Calculated properties

Task: estimate the r²SCAN on HSE06 geometries result for the Ca_Ga–Ga_i complex in β-gallium oxide (charge +1, spin 1/2, on the Ga site with 6 O at a mean 2.00 Å, about C1 symmetry, nucleus: O with 4 Ga at 1.89 to 2.11 Å, 1.89 Å from the atom with the most spin) (remark: this charge is never the stable one).
Answer: ¹⁷O quadrupole coupling constant 1.82 MHz and spin density integrated over the atom's Voronoi cell 0.064 electrons

Task: estimate the r²SCAN on HSE06 geometries result for the Ca_Al–H_i complex in sapphire (alumina) (charge +1, spin 1/2, about C1 symmetry, nucleus: O with 4 Al at 1.87 to 2.24 Å and 1 O at 2.10 Å, with the most spin).
Answer: ¹⁷O quadrupole coupling constant -8.07 MHz and spin density integrated over the atom's Voronoi cell 0.500 electrons

Q: What does r²SCAN on HSE06 geometries give for the Ag_Mg defect in B1 magnesium oxide (charge 0, spin 1/2, about D4h symmetry, nucleus: O with 5 Mg at 2.09 to 2.13 Å and 1 Ag at 2.14 Å, 2.14 Å from the atom with the most spin, mean of 2 alike)?
A: The ¹⁷O quadrupole coupling constant is -3.90 MHz and the spin density integrated over the atom's Voronoi cell is 0.158 electrons.

Q: What does DD-PBE0 on HSE06 geometries give for Y on Sn's site in rutile SnO2 (P42/mnm) (charge +1, spin 1, about C2v symmetry, nucleus: O with 2 Sn at 2.04 Å and 1 Y at 2.18 Å, 3.01 Å from the atom with the most spin, mean of 2 alike) (remark: the sign means little, as η is near 1)?
A: The ¹⁷O quadrupole coupling constant is 4.68 MHz.